r2SCAN predicts that La10Sn3Te3 (space group P-62m) has a maximum local magnetic moment of 0.29 Bohr magnetons, a μ_0M_s of 0.07 T, a magnitude of the spin polarisation P at the Fermi energy of 9 % and an energy of the lowest non-ferromagnetic order relative to the ferromagnetic state of 5 meV per magnetic atom.
r2SCAN+rVV10 predicts that AlGaN2 (space group #33) has a computed Kane parameter Ep for the transition across the lowest direct bandgap of 4.22 eV.
r2SCAN predicts that Ge3Ti5 (space group #193) has a ρ(300 K) for 8 nm × 8 nm wire (r2SCAN, SOC-corrected where applicable) of 45.0 micro-ohm cm, a r2SCAN Drude scattering time τ of electrons at room temperature, including any SOC correction of 15.4 fs, a ρph(77 K) from Ziman's formula (r2SCAN, with any SOC correction) of 6.81 micro-ohm cm, an unscreened plasma frequency (r2SCAN, spin-orbit corrected where applicable) of 2.38 eV, a (1/ρ)(dρ/dT) of the phonon-limited resistivity at room temperature in r2SCAN with any SOC correction of 0.381 % per K and a ratio of worst-direction to best-direction resistivity in r2SCAN, after any SOC correction of 2.09.
r2SCAN, with independent particles gives AlNTi3 (space group #221) an Im(ñ) of the film at 365 nm of 2.74 and a film RI at 365 nm of 2.63.
r2SCAN gives the (210) surface of La2SnO5 (space group Pnma) an IP of 6.02 eV.
r2SCAN+rVV10 predicts that the (301) surface of Bi2La4Sn (space group #122) has a surface formation energy of 0.95 J m-2.
r2SCAN+rVV10 gives In4IrLi3 (space group #139) an incompressibility of 71 GPa.
r2SCAN+DMFT at 600 K with J = 0.5 eV and a fixed double counting predicts that Co2Ga3Mn (space group #123) (j: 0.5, double counting: fixed, bands: r2scan, kelvin: 600) has a sensitivity of the electrical resistivity to a factor-of-ten decrease in the assumed scattering rate of 26 %, a S²σ (paramagnetic, DMFT, T = 600 K) of 0.1 μW/(cm K²) and a κe(600 K) from paramagnetic DMFT of 13.6 W/(m·K).
Boltzmann equation in r2SCAN+rVV10 predicts that HgSnAs2 (space group I-42d) has a Wigner coherence term as a fraction of the total lattice thermal conductivity at room temperature (r2SCAN, Boltzmann transport) of 8.45 % and an average frequency-normalised phonon broadening at room temperature from r2SCAN including dispersion interactions of 2.6 %.
r2SCAN predicts that epsilon-Hf3N2 has an atomic volume of 13.9 Å3/atom.
r2SCAN+rVV10 gives Ag2GeTe3 (space group Imm2) a lowest phonon frequency among zone-center optical and cell-doubling modes (dispersion-corrected r2SCAN) of 16 1/cm.
derived from displacements and Berry phases for the dielectric response (r2SCAN+U) gives YMoO3 (space group Pnma) a lowest polar phonon frequency of 106 1/cm.